DFT results

Q: What does r²SCAN give for the indium aluminum antimonide In2AlSb3 (Cm)?
A: The mean density of states in a window of roughly ±0.2 eV centred on E_F is 0.389 states/eV per atom.

Q: What does r²SCAN give for AlGaBP3 (P3m1) (at a pressure of 4 GPa)?
A: The calculated lowest direct band-gap energy E_dir is 1.495 eV.